First-principles data

compound	case	method	remark	result
Ar impurity at the Σ9 (114)[1$\bar{1}$0] symmetric tilt grain boundary in body-centered cubic Mo	one solute atom per 0.84 nm²	PBEsol	the same calculation in r2SCAN missed its lab check	impurity segregation energy from substitutional solution in bulk molybdenum, energetically most favourable site (negative if bound) -2.23 eV
Co at the coincidence boundary between Mo (110) and TiN (001)	substituting for Mo 1.0 Å from the interface plane, one solute atom per 0.84 nm², matched at 12:10 surface cells, rotated by 26.2°, TiN strained by -1.9% and -4.1%	r²SCAN	not checked against measurements; an idealized interface, with no sites tried inside the TiN	E$_{seg}$ vs. substitutional solute in bulk Mo (E$_{seg}$ < 0: segregation favored) -0.36 eV
Fe segregated to the coincidence interface between Mo(110) and body-centered cubic Ta(110)	one solute atom per 0.63 nm², matched at 9:8 surface cells, rotated by 19.5°, Ta strained by 1.1% and 1.1%	PBEsol	not checked against measurements; an idealized interface, with no sites tried inside the Ta; an atom of the conductor has entered the other material	impurity segregation energy from substitutional solution in bulk molybdenum, energetically most favourable site (negative if bound) -0.98 eV